r2SCAN meta-GGA gives SrCaY4O8 (space group F-43m) an elastic constant C44 of 58.44 GPa, a Poisson's ratio (Hill average) of 0.333, a longitudinal speed of sound in a polycrystal of 6.322 km/s, a transverse speed of sound in a polycrystal of 3.161 km/s and an elastic Debye temperature of 416.3 K. PET-OMAD-S (machine-learned potential) gives LuInSn2 intermetallic (space group #129) an elastic constant C44 of 14.49 GPa, a Poisson's ratio (Hill average) of 0.369, a longitudinal speed of sound in a polycrystal of 3.172 km/s, a transverse speed of sound in a polycrystal of 1.446 km/s and an elastic Debye temperature of 168.1 K. PET-OMAD-S (machine-learned potential) predicts that CdAl4Sb4Te (space group #160) has an elastic constant C44 of 23.47 GPa, a Poisson's ratio (Hill average) of 0.275, a longitudinal speed of sound in a polycrystal of 4.278 km/s, a transverse speed of sound in a polycrystal of 2.382 km/s and an elastic Debye temperature of 254.1 K. MACE-MPA-0 (machine-learned potential) predicts that Mn3GaVSe8 (space group R3m) has an elastic constant C44 of 20.63 GPa, a Poisson's ratio (Hill average) of 0.241, a longitudinal speed of sound in a polycrystal of 3.438 km/s, a transverse speed of sound in a polycrystal of 2.008 km/s and an elastic Debye temperature of 238.7 K. SevenNet-0 (machine-learned potential) predicts that sodium scandium bismuth oxide (NaSc2BiO6) (space group #146) has an elastic constant C44 of 46.89 GPa, a Poisson's ratio (Hill average) of 0.311, a longitudinal speed of sound in a polycrystal of 5.741 km/s, a transverse speed of sound in a polycrystal of 3.005 km/s and an elastic Debye temperature of 423.8 K. PET-OMat-S (machine-learned potential) gives Ba4Pd4Li3CuZn4 (space group R3m) an elastic constant C44 of 8.22 GPa, a Poisson's ratio (Hill average) of 0.338, a longitudinal speed of sound in a polycrystal of 3.110 km/s, a transverse speed of sound in a polycrystal of 1.538 km/s and an elastic Debye temperature of 176.3 K. SevenNet-l3i5 (machine-learned potential) gives MgCd4STe4 (space group #119) an elastic constant C44 of 17.26 GPa, a Poisson's ratio (Hill average) of 0.350, a longitudinal speed of sound in a polycrystal of 3.283 km/s, a transverse speed of sound in a polycrystal of 1.575 km/s and an elastic Debye temperature of 163.2 K. SevenNet-l3i5 (machine-learned potential) predicts that FeCo8 intermetallic (space group #139) has an elastic constant C44 of 141.8 GPa, a Poisson's ratio (Hill average) of 0.208, a longitudinal speed of sound in a polycrystal of 5.049 km/s, a transverse speed of sound in a polycrystal of 3.067 km/s and an elastic Debye temperature of 453.5 K.